{"formula": "tetragonal ScAsS", "sg": "No. 129", "xc": "PET-OMat-S (machine-learned potential)", "elastic constant C44 [GPa]": 37.29, "Poisson's ratio (Hill average)": 0.255, "longitudinal speed of sound in a polycrystal [km/s]": 5.893, "transverse speed of sound in a polycrystal [km/s]": 3.379, "elastic Debye temperature [K]": 423.6}
{"formula": "tetragonal Nb8V intermetallic", "sg": "No. 139", "case": "under uniaxial strain of -1.6% in the [001] direction", "xc": "r2SCAN", "lattice constant a [Å]": 9.870, "lattice constant c [Å]": 3.219, "density [g/cm³]": 8.412, "mean distance to the nearest neighbour [Å]": 2.789, "shortest distance from Nb to its first shell of neighbours [Å]": 2.771, "longest distance from Nb to its first shell of neighbours [Å]": 3.341}
{"formula": "Rb2PbHfSe4", "sg": "P2/m", "xc": "HSE06", "calculated smallest direct gap [eV]": 1.363}
{"formula": "trigonal NbSiC2", "sg": "No. 156", "xc": "WC", "remark": "doubtful: it includes the strain energy of another functional's geometry", "energy of formation [eV per atom]": 0.03}
{"formula": "tetragonal AgZn5 intermetallic", "sg": "No. 123", "xc": "SOGGA", "bulk modulus [GPa]": 101}
{"formula": "orthorhombic C2H6Br5SeTa", "sg": "No. 36", "xc": "LDA", "calculated smallest direct gap [eV]": 1.860}
{"formula": "Zr3Ti3CN2", "sg": "P31m", "xc": "r²SCAN+D3(BJ)-ATM", "energy of formation [eV per atom]": -1.14}
{"formula": "tetragonal HfZrTi2Fe2Ru2", "sg": "No. 115", "xc": "r²SCAN-L", "density of states within about 0.2 eV of the Fermi level [states/eV per atom]": 0.262}
{"formula": "monoclinic iridium tin selenide IrSnSe4", "sg": "No. 10", "case": "keeping the IrSnS4 lattice", "xc": "MS0", "density of states within about 0.2 eV of the Fermi level [states/eV per atom]": 0.304}
{"formula": "C6H8B2O4", "sg": "P-1", "xc": "LDA", "calculated smallest direct gap [eV]": 3.415}
{"formula": "orthorhombic strontium carbide Sr3C", "sg": "No. 67", "case": "external pressure of 0.5 GPa", "xc": "PBEsol", "calculated band gap [eV]": 0.00}
{"formula": "orthorhombic strontium oxide SrO2", "sg": "No. 62", "case": "external pressure of 10 GPa", "xc": "r2SCAN", "calculated band gap [eV]": 4.37}
{"formula": "rhombohedral copper silicide Cu12Si5", "sg": "No. 155", "xc": "WC", "remark": "doubtful: it includes the strain energy of another functional's geometry", "energy of formation [eV per atom]": -0.03}
{"formula": "Sn4Se3SC4N4F4", "sg": "Pm", "xc": "GW (G0W0 from PBEsol)", "calculated smallest direct gap [eV]": 4.178}
{"formula": "Pd5Cu", "sg": "P-62m", "xc": "HSE06", "density of states within about 0.2 eV of the Fermi level [states/eV per atom]": 1.244}
{"formula": "Zn2SiO4-V", "sg": "Imma", "case": "+3% biaxial strain in the (001) plane", "experiment": "unstrained Zn2SiO4 (willemite, R-3): band gap = 5.4 eV", "xc": "HSE06", "calculated smallest direct gap [eV]": 4.279, "energy relative to the unstrained cell [meV/atom]": 13.15, "mean in-plane stress, positive in tension [GPa]": 6.629}